First-principles data

With ωB97M-V//r2SCAN+rVV10, we obtain for the etch step (*N)2(*NH)SiF + HF(g) + HF(g) → (*N)(*NH)SiF2 + *NH + HF(g) (HF breaking the Si-N back bond (to *N), with a second HF as the proton's relay) on β-Si3N4(0001) with 6.0 NH2 and 6.0 NH per nm² (1.50 nm² cell) (remark: not checked against measurements; a proton is already shared or passed in the adsorbed state) a combined adsorption energy of the two reactant molecules before reaction (negative = exothermic) of -1.46 eV.
Calculations on the etch step (*O)SiF3 + HF(g) + NH3(g) → *OH + NH3(g) + SiF4(g) (HF breaking the last Si-O back bond, with NH3 as the proton's relay; once the site has reacted with 2 HF) on OH-covered SiO2 (101) surface (α-cristobalite model) with 4.9 (Si-O)3Si-OH groups per nm² (in-plane supercell area: 1.63 nm2) with HSE06-D3(BJ)//r2SCAN+rVV10 (remark: not checked against measurements; a proton is already shared or passed in the adsorbed state) yield a combined adsorption energy of the two reactant molecules before reaction (negative = exothermic) of -1.75 eV.